r²SCAN predicts that the neutral Ru vacancy (14-fold site) in Hf3TaRu4 (P4/mmm) (32-atom cell, from the pure elements) has an E_f of 1.96 eV.
r²SCAN gives the neutral Ti vacancy in TiV2Ru (F-43m) (32-atom cell, from the pure elements) an E_f of 3.20 eV.
GGA-PBEsol predicts that the neutral Mg vacancy in Sr3MgAl8 (R3m) (48-atom cell, from the pure elements) (remark: doubtful) has an E_f of 0.81 eV.
optB88-vdW predicts that neutral antisite Ir on the Ta sublattice in LaTa2Ir2 (I4/mmm) (25-atom cell, from the pure elements) (remark: doubtful: it includes the strain energy of another functional's geometry) has an E_f of 0.44 eV.
PET-OMat-S (machine-learned potential) predicts that neutral antisite Ga on the As sublattice (site 3 of 3) in Ga4Al2As3Sb3 (P3m1) (36-atom cell, from the pure elements) has an E_f of 2.19 eV.
LDA predicts that the neutral N self-interstitial in Y3N2 (R-3m) (35-atom cell, N-rich) (remark: doubtful: it includes the strain energy of another functional's geometry) has an E_f of -3.53 eV.
rVV10 gives the neutral Se vacancy (site 1 of 2) in Pt2S2SeTe (P3m1) (36-atom cell, from the pure elements) an E_f of 1.71 eV.
r²SCAN-L gives the neutral Sb vacancy (site 3 of 3) in Ga7As4Sb3 (Cm) (28-atom cell, from the pure elements) (remark: doubtful: it includes the strain energy of another functional's geometry) an E_f of 2.77 eV.
r²SCAN predicts that the neutral Cu vacancy in SrCaCu2P2 (P-3m1) (24-atom cell, from the pure elements) has an E_f of 0.61 eV.
r²SCAN predicts that a neutral As-on-Ga antisite (next to 4 Sb) in Ga2Al5As2Sb5 (R3m) (42-atom cell, from the pure elements) has an E_f of 1.76 eV.
PET-OMat-S (machine-learned potential) predicts that a neutral Nb vacancy in Nb2CP (P63/mmc) (32-atom cell, from the pure elements) has an E_f of 3.43 eV.
rev-vdW-DF2 gives the neutral Ba self-interstitial in BaPdP (P-6m2) (24-atom cell, from the pure elements) (remark: doubtful: it includes the strain energy of another functional's geometry) an E_f of 3.38 eV.
r²SCAN+rVV10 predicts that the neutral Kr interstitial in FrSrF3 (Pm-3m) (35-atom cell, from the pure elements) has an E_f of 1.90 eV.
GGA-PBEsol predicts that a neutral Hf-on-Nb antisite (site 1 of 3) in HfNb5C4 (P-1) (30-atom cell, from the pure elements) (remark: doubtful: it relaxed to a cell whose proportions differ from the given one's by over 8%) has an E_f of -0.23 eV.
GGA-PBEsol predicts that the neutral As vacancy (site 2 of 7) in In4GaAl2As7 (R3m) (42-atom cell, from the pure elements) (remark: doubtful) has an E_f of 2.66 eV.
BEEF-vdW gives the neutral Cu self-interstitial in CuGa4Al (I4/mcm) (24-atom cell, from the pure elements) (remark: doubtful: it includes the strain energy of another functional's geometry) an E_f of 0.86 eV.
MS0 gives a neutral Pt vacancy in Zr6PtPd (Pm-3) (32-atom cell, from the pure elements) (remark: doubtful: it includes the strain energy of another functional's geometry) an E_f of 5.10 eV.
r²SCAN+SOC gives a neutral C interstitial in Ca2AgAl7 (P4mm) (40-atom cell, from the pure elements) (remark: doubtful: it includes the strain energy of another functional's geometry) an E_f of 2.28 eV.
TM gives the neutral Sr self-interstitial in SrRuCoO6 (P312) (27-atom cell, from the pure elements) (remark: doubtful: it includes the strain energy of another functional's geometry) an E_f of -4.01 eV.
HSE gives the neutral Ga vacancy in Hf2GaN (R3m) (28-atom cell, from the pure elements) (remark: doubtful: it includes the strain energy of another functional's geometry) an E_f of 3.28 eV.
GGA-PBEsol predicts that a neutral Nb vacancy in NbPd6Cu (P4/mmm) (32-atom cell, from the pure elements) has an E_f of 3.77 eV.
r²SCAN+rVV10 predicts that the neutral O interstitial in Y8CoIn3 (P63mc) (24-atom cell, from the pure elements) (remark: doubtful: it includes the strain energy of another functional's geometry) has an E_f of -4.51 eV.
r²SCAN+rVV10 predicts that a neutral Ti vacancy (site 1 of 3) in Ti4VO8 (C2/m) (26-atom cell, from the pure elements) has an E_f of 3.13 eV.
HSE gives neutral antisite vanadium on the Ru sublattice in V6MnRu (Amm2) (32-atom cell, from the pure elements) (remark: doubtful: it includes the strain energy of another functional's geometry) an E_f of 1.74 eV.